{"compound": "clean (111) surface of copper", "system": "Sb atom (bonded to 3 Cu of the surface) of reacted SbI3 (split into Sb (on Cu) and 3 × I (on Cu)), coverage = 1.14/nm2", "method": "PBEsol ΔSCF on r2SCAN+rVV10 geometries", "remark": "its lab check passed, but had no case like this; its calibration, in a metal, may not carry over; other products may be lower", "core-level Sb 3d5/2 binding energy (from the Fermi level, calibrated to one measured line) [eV]": 527.19}
{"compound": "α-cristobalite SiO2 (101) with silanol number αOH = 4.9 nm⁻² (single silanols)", "system": "Sb atom (in C2H5OSb; bonded to O, and to O of the surface) of the adsorbed product of the step O-Sb(OEt)2* + H → O-Sb(OEt)* + EtOH (earlier: Sb(OEt)3 binds at O-H and loses OEt as EtOH), coverage = 0.61/nm2", "method": "r2SCAN ΔSCF on r2SCAN+rVV10 geometries", "remark": "its lab check passed, but had no case like this; its calibration, in a metal, may not carry over; the product may have lower forms; less sure, as electrons probably drifted into a level that the hole pulls down; about the mean of a spin-split line", "core-level Sb 3d5/2 binding energy (from the vacuum level of the adsorbate-free surface, calibrated to one measured line) [eV]": 535.62}